| formula | case | theory | remark | molecular adsorption energy (negative if bound) [eV] |
|---|---|---|---|---|
| a-SiO2 (4.1 OH/nm²) | bis(acetylacetonato)dicarbonylruthenium adsorbed on a full inhibitor layer of bis(dimethylamino)dimethylsilane (bound by SiMe2(NMe2)2 + H* → SiC4H12N* + C2H7N; 2.1 per nm²), less one molecule per cell,, 1.45 nm² cell | ωB97M-V//r2SCAN+rVV10 | not checked against measurements; one patch of a glass that a learned potential made; the reference layer relaxed to a lower form; the slab has a lower form | -1.32 |
| a-HfO2 (6.7 OH/nm²) | tricarbonyl(trimethylenemethane)ruthenium adsorbed on a full inhibitor layer of aniline (bound by aniline + OH* → C6H6N* + H2O; 4.2 per nm²), 1.19 nm² cell | optB88-vdW//r2SCAN+rVV10 | not checked against measurements; one patch of a glass that a learned potential made | -0.63 |
| bare ruthenium(0001) | trichloro(cyclopentadienyl)hafnium adsorbed on a full inhibitor layer of butanethiol (bound by BuSH → C4H9S* + ½ H2; 5.7 per nm²), less one molecule per cell,, 1.57 nm² cell | optB88-vdW//r2SCAN+rVV10 | not checked against measurements | -0.73 |
| amorphous Si3N4, surface groups: 4.3 NH2/nm² + 4.3 NH/nm² | Co(CO)3(NO) adsorbed, 1.16 nm² cell | HSE06-D3(BJ)//r2SCAN+rVV10 | not checked against measurements; its electronic state is in doubt; one patch of a glass that a learned potential made; the reference surface relaxed to a lower form; the slab has a lower form | -0.60 |
| bare tungsten(110) | tetrakis(tert-butoxo)hafnium adsorbed on a full inhibitor layer of (dimethylamino)trimethylsilane (bound by SiMe3(NMe2) → SiC5H14N* + ½ H2; 2.0 per nm²), 1.48 nm² cell | optB88-vdW//r2SCAN+rVV10 | not checked against measurements | -1.08 |